formula  space group  system  method  ⟨d_NN⟩ [Å]  distance between the top and bottom atomic planes of the slab [Å]  smallest interatomic separation [Å]
Ni (nickel)  -  (111) facet, 12.2 Å thick  DFT (PBE)  2.471  10.09  2.464
Se4 Sn1 Ti1  Imma  (110) facet, 7.8 Å thick  DFT (PBEsol)  2.513  6.014  2.416
rock-salt scandium antimonide  -  (001) facet, 14.7 Å thick  DFT (PBE)  2.898  12.03  2.839
O4 Ta1 W1  Cmmm  (010) facet, 14.2 Å thick  DFT (PBE)  1.983  13.85  1.869